DFT results

amorphous indium gallium zinc oxide with an atomic ratio of In:Ga:Zn = 1:4:1, Ga atom (bonded to 5 O at 1.82 to 2.14 Å), quenched, defect-free, sample ID 5 by LAK on r²SCAN geometries (remark: such values missed their lab check; a learned potential made the glass) → nuclear quadrupole coupling constant C_Q of ⁷¹Ga -13.7 MHz
gallium zinc oxide (amorphous, 2 Ga per 1 Zn), Ga atom (neighbours O at 1.93, 1.97, 1.98, 2.02 and 2.19 Å; H at 1.67 Å; nearest metal Ga at 2.81 Å; 1.67 Å from the defect) at interstitial H (charge -1; as H on metal; nearest metals Ga at 1.7 Å, Zn at 1.8 Å, Ga at 2.2 Å, Zn at 3.0 Å and Ga at 3.1 Å) by HSE06 on r²SCAN geometries (remark: such values missed their lab check; a learned potential made the glass; usually not the lowest form at this charge) → nuclear quadrupole coupling constant C_Q of ⁷¹Ga 14.3 MHz, η_Q 0.41
Ga₂O₃ in the amorphous state, Ga atom (bonded to 5 O; 3.25 Å from the defect) at an O vacancy (charge 0; the missing O was bonded to 3 Ga; nearest metals Ga at 1.7 Å, Ga at 1.7 Å, Ga at 2.1 Å, Ga at 3.1 Å and Ga at 3.2 Å) by HSE06 on r²SCAN geometries (remark: such values missed their lab check; a learned potential made the glass) → nuclear quadrupole coupling constant C_Q of ⁷¹Ga 18.5 MHz
gallium zinc oxide (amorphous, 5 Ga per 1 Zn), Ga atom (neighbours O at 1.82, 1.83, 1.84 and 1.93 Å; nearest metal Ga at 3.05 Å; 2.35 Å from the defect) at an O vacancy (charge +2; the missing O was bonded to 2 Ga and 1 Zn; nearest metals Ga at 1.6 Å, Ga at 2.4 Å, Zn at 2.8 Å, Ga at 3.4 Å and Ga at 3.6 Å) by HSE06 on r²SCAN geometries (remark: such values missed their lab check; a learned potential made the glass) → nuclear quadrupole coupling constant C_Q of ⁷¹Ga 23.3 MHz, η_Q 0.44